Calculated properties

We ran DD-PBE0 on HSE06 geometries on an indium antisite on the phosphorus site in indium phosphide (charge +3, spin 1/2, about Cs symmetry, nucleus: P with 4 In at 2.54 to 2.56 Å, 7.39 Å from the atom with the most spin, mean of 2 alike) (remark: this charge is never the stable one; the isotropic part lacks core polarization) and found that its A_iso(³¹P) is 18.8 MHz and its dipolar ³¹P hyperfine coupling T (A∥ = A_iso + 2T) is 5.68 MHz.

We ran r2SCAN on HSE06 geometries on Mg on Ga's site next to P on N's site in wurtzite GaN [P63mc] (charge 0, spin 1/2, about C3v symmetry, nucleus: P with 3 Ga at 2.23 Å and 1 Mg at 2.49 Å, part of the defect and with the most spin) (remark: the isotropic part lacks core polarization) and found that its A_iso(³¹P) is 206 MHz and its dipolar ³¹P hyperfine coupling T (A∥ = A_iso + 2T) is 192 MHz.

When Mg on Ga's site next to Mg on Ga's site in zinc-blende GaP [F-43m] (charge -1, spin 1/2, about C2v symmetry, nucleus: P with 4 Ga at 2.36 to 2.37 Å, 7.71 Å from the atom with the most spin, mean of 2 alike) is calculated with PBEsol on HSE06 geometries (remark: probably depends on the cell's size; the isotropic part lacks core polarization; in a test radical the isotropic part was over 25% off the all-electron value), the A_iso(³¹P) is 8.04 MHz and the dipolar ³¹P hyperfine coupling T (A∥ = A_iso + 2T) is 10.0 MHz.

We ran DD-PBE0 on HSE06 geometries on the complex formed by phosphorus incorporated on the carbon sublattice and magnesium incorporated on the silicon sublattice in 4H-silicon carbide (4H polytype, charge +2, spin 3/2, on the quasi-cubic site of C and the quasi-cubic site of Si, about C3v symmetry, nucleus: P with 3 Si at 2.17 Å and 1 Mg at 2.39 Å, part of the defect, 3.18 Å from the atom with the most spin) (remark: the isotropic part lacks core polarization) and found that its A_iso(³¹P) is 123 MHz and its dipolar ³¹P hyperfine coupling T (A∥ = A_iso + 2T) is 25.6 MHz.